First-principles data

[DFT-LDA] silver (No. 139): electronic DOS in a window of about ±0.2 eV centered on the Fermi energy = 0.270 states/eV per atom, average Fermi velocity = 13.99 10⁵ m/s
[DFT-LDA] Ni-Cu compound Ni₂Cu₇ (No. 71): electronic DOS in a window of about ±0.2 eV centered on the Fermi energy = 0.663 states/eV per atom
[r2SCAN meta-GGA] Ta-Nb-Ru-Co compound TaNbRuCo₃ (No. 160), +1.6% equibiaxial strain in (112̄0): electronic DOS in a window of about ±0.2 eV centered on the Fermi energy = 0.934 states/eV per atom, spin polarisation in the vicinity of the Fermi level = -3.73 %, max. atomic spin moment ms = 1.562 μ_B
[PBEsol+SOC] Ta-Ni compound TaNi₂ (No. 227): electronic DOS in a window of about ±0.2 eV centered on the Fermi energy = 1.435 states/eV per atom
[r2SCAN meta-GGA] Mn4NiIr3 (I4/mmm): electronic DOS in a window of about ±0.2 eV centered on the Fermi energy = 0.523 states/eV per atom, spin polarisation in the vicinity of the Fermi level = 95.30 %, max. atomic spin moment ms = 3.756 μ_B, orbital moment m_orb of the most strongly magnetic element = 0.056 μ_B
[WC] Y-Pd-Sn compound YPd₂Sn₂ (No. 139): electronic DOS in a window of about ±0.2 eV centered on the Fermi energy = 0.523 states/eV per atom
[r2SCAN meta-GGA] Mg-Pd-Zn compound MgPd₄Zn₄ (No. 139): electronic DOS in a window of about ±0.2 eV centered on the Fermi energy = 0.376 states/eV per atom
[WC] Cd-Ga compound CdGa₂ (No. 139) (remark: doubtful): electronic DOS in a window of about ±0.2 eV centered on the Fermi energy = 0.410 states/eV per atom, average Fermi velocity = 12.02 10⁵ m/s